We ran LAK on r2SCAN geometries on an O atom (bonded to 1 In, 1 Ga and 1 Zn; 2.98 Å from the defect) at an O vacancy holding one H (charge -1; as H on metal; the missing O was bonded to 1 In, 1 Ga and 1 Zn; nearest metals In at 1.5 Å, Ga at 1.7 Å, Zn at 1.9 Å, Zn at 3.4 Å and Zn at 3.4 Å) in amorphous InGaZnO4 of low density (5.24 g/cm³) (remark: such values missed their lab check; a learned potential made the glass; metals trap two of the electrons, and in HSE06 such forms are almost never as stable as charge +1) and found that its NQCC C_Q for ¹⁷O is 4.92 MHz.